First-principles data

Within r²SCAN+U, FeYO4 [#141] is found to have an energy separation between the spin-up and spin-down valence band maxima of 1.24 eV and a spin splitting between the conduction band edges of 0.97 eV.
Within r²SCAN+U, RaMnF5 [P212121] is found to have an energy separation between the spin-up and spin-down valence band maxima of 2.28 eV and a spin splitting between the conduction band edges of 1.94 eV.
Within r²SCAN+U+rVV10, C14H28CoNa2O20 [#2] is found to have an energy separation between the spin-up and spin-down valence band maxima of 0.04 eV and a spin splitting between the conduction band edges of 0.02 eV.
AgPbPuCl6 [P42nm] was studied in r²SCAN+U, where its energy separation between the spin-up and spin-down valence band maxima equals 0.40 eV and its spin splitting between the conduction band edges equals 1.59 eV.
Np3Se5 [#62] was studied in r2SCAN, where its energy separation between the spin-up and spin-down valence band maxima equals 0.52 eV and its spin splitting between the conduction band edges equals 0.77 eV.
CsAgUSe3 [Cmcm] was studied in r²SCAN+rVV10, where its energy separation between the spin-up and spin-down valence band maxima equals 0.90 eV and its spin splitting between the conduction band edges equals 0.93 eV.
NiZnBaF7 [#14] was studied in r²SCAN+U, where its energy separation between the spin-up and spin-down valence band maxima equals 0.13 eV and its spin splitting between the conduction band edges equals 1.58 eV.
Within r²SCAN+U, MgNiMnO(PO4)2 [Pnma] is found to have an energy separation between the spin-up and spin-down valence band maxima of 0.13 eV and a spin splitting between the conduction band edges of 1.53 eV.